Calculated properties

| compound | theory | remark | result |
|---|---|---|---|
| Aea2 Si2CN4(100) on I-42d ZnSnAs2(110) | r2SCAN+rVV10 | - | ideal work of separation 1.06 J/m²; minimum atom–atom distance between film and substrate 1.90 Å; interface dipole 0.878 eV |
| ZnSe (100) [F-43m]/LaSF (001) [P4/nmm] | r2SCAN+rVV10 | - | ideal work of separation 0.906 J/m²; minimum atom–atom distance between film and substrate 2.58 Å; interface dipole 0.301 eV |
| CuAlS2 (110) [I-42d]/InSb (110) [F-43m] | r2SCAN+rVV10 | - | ideal work of separation 0.317 J/m²; minimum atom–atom distance between film and substrate 2.65 Å; interface dipole 0.794 eV |
| Fm-3m Au(110) on P-3m1 Ge2As2Te5(0001) | r2SCAN+rVV10 | this method failed a lab check: work of separation | ideal work of separation 1.04 J/m² |
| Al (110) [Fm-3m]/SrTl (110) [Pm-3m], fit 3 | r2SCAN+rVV10 | - | ideal work of separation 1.41 J/m²; minimum atom–atom distance between film and substrate 2.81 Å; Φ(film) − Φ(substrate) 1.08 eV |
| SiS2 (110) [Ibam]/SnO2 (100) [P4_2/mnm], fit 2 | r2SCAN+rVV10 | - | ideal work of separation 0.183 J/m²; minimum atom–atom distance between film and substrate 2.80 Å; interface dipole -0.360 eV |
| ErSb (100) [Fm-3m]/TiN (100) [Fm-3m] | r2SCAN+rVV10 | - | ideal work of separation 1.19 J/m²; minimum atom–atom distance between film and substrate 2.57 Å; Φ(film) − Φ(substrate) 1.34 eV |
| PtSe2 (0001) [P-3m1]/PbTe (100) [Fm-3m] | r2SCAN+rVV10 | this method failed a lab check: work of separation | ideal work of separation 0.415 J/m² |
| Au (111) [Fm-3m]/KLaO2 (10-14) [R-3m], fit 3 | r2SCAN+rVV10 | this method failed a lab check: work of separation | ideal work of separation 0.714 J/m² |
| Pt3Ge (112) [I4/mcm]/SiC (110) [F-43m] | r2SCAN+rVV10 | this method failed a lab check: work of separation | ideal work of separation 3.53 J/m² |
| In (001) [I4/mmm]/Mo3Ge (100) [Pm-3n] | r2SCAN+rVV10 | - | ideal work of separation 2.56 J/m²; minimum atom–atom distance between film and substrate 2.71 Å; Φ(film) − Φ(substrate) -0.133 eV |
| ZrTe2 (0001) [P-3m1]/InGaP2 (001) [P-4m2] [zincblende (100)], fit 2 | r2SCAN+rVV10 | this method failed a lab check: work of separation | ideal work of separation 0.294 J/m² |
| F-43m ZnTe(100) on P4/nmm CaHCl(001) | r2SCAN+rVV10 | - | ideal work of separation 0.189 J/m²; minimum atom–atom distance between film and substrate 3.03 Å; interface dipole 0.483 eV |
| LuMg (100) [Pm-3m]/CoPt (001) [P4/mmm], fit 3 | r2SCAN+rVV10 | - | ideal work of separation 4.84 J/m²; minimum atom–atom distance between film and substrate 2.75 Å; Φ(film) − Φ(substrate) -2.01 eV |
| ZnTe (110) [F-43m]/BaSnO3 (110) [Pm-3m], fit 2 | r2SCAN+rVV10 | - | ideal work of separation 1.12 J/m²; minimum atom–atom distance between film and substrate 1.97 Å; interface dipole 0.765 eV |
| BN (100) [F-43m]/CrN (100) [Fm-3m] | r2SCAN+rVV10 | - | ideal work of separation 1.93 J/m²; minimum atom–atom distance between film and substrate 1.49 Å; interface dipole 1.08 eV |